Simulation summary

r2SCAN+D3(BJ) run on C2BiSbO6 [R3m] finished: maximum phonon frequency at Γ (simulation cell) = 1498 cm⁻¹
BEEF-vdW run on Pd4Se3S5 [P3m1] finished: K_0 = 41 GPa
DD-RSH-CAM run on RbTlIn2Cl4 [P2/m] finished: computed lowest direct band-gap energy E_dir = 3.700 eV
PBEsol run on Zn2GeSiSbP3 [P1] (remark: doubtful) finished: electron effective mass = 0.35 m0
HISS run on Ta4CN [C2/m] finished: density of states within about 0.2 eV of the Fermi energy = 0.325 states/eV per atom
WC run on BaCdF4 [Cmc21] (remark: doubtful: this method may have relaxed the cell to another structure than the given one) finished: atomic volume = 16.1 Å³ per atom
r2SCAN+SOC run on V7Ru [Im-3m] finished: atomic volume = 13.2 Å³ per atom
PBEsol run on Li2GeSeTe [P21/m] finished: atomic volume = 22.4 Å³ per atom
HSE06 run on NbW4Mo [C2/m], +1.5% uniaxial strain along [010] finished: density of states within about 0.2 eV of the Fermi energy = 0.290 states/eV per atom, strain energy E_s = 3.985 meV/atom, uniaxial tensile stress (negative in compression) = 5.066 GPa
LDA run on ZnWN2 [P63/mmc], -0.75% biaxial strain in the (10-10) plane finished: computed band gap E_g = 0.28 eV
PBEsol run on LaPtAl4Ge2 [R-3m] finished: density of states within about 0.2 eV of the Fermi energy = 0.240 states/eV per atom, arithmetic mean of the Voigt and Reuss shear moduli = 49.33 GPa, polycrystalline Young's modulus (Hill) = 125.6 GPa, single-crystal elastic constant C11 = 167.5 GPa, single-crystal elastic constant C12 = 61.33 GPa, single-crystal elastic constant C13 = 53.35 GPa
PBEsol run on Zr3Pt4P4 [I-42m] finished: lowest q = 0 optical phonon frequency ν_opt (minus sign if imaginary) = 55.55 cm⁻¹
r²SCAN run on ordered Hf0.5Ti0.5Al [P4/mmm], +1.5% shear strain between [001] and [110] finished: lowest q = 0 optical phonon frequency ν_opt (minus sign if imaginary) = 215.5 cm⁻¹
SevenNet-0 (machine-learned potential) run on KHI2 [I4/mcm] finished: K_0 = 8 GPa
PBEsol run on MgHg4STe4 [Imm2], -1% uniaxial strain along [001] finished: atomic volume = 31.9 Å³ per atom
r²SCAN run on VFe2Ni [P4/mmm], at 2.5 GPa (remark: doubtful) finished: unit-cell parameter a = 3.586 Å, unit-cell parameter c = 3.563 Å, ρ = 8.020 g/cc, mean nearest-neighbour distance = 2.528 Å, average V-site bond length (12 nearest neighbors) = 2.530 Å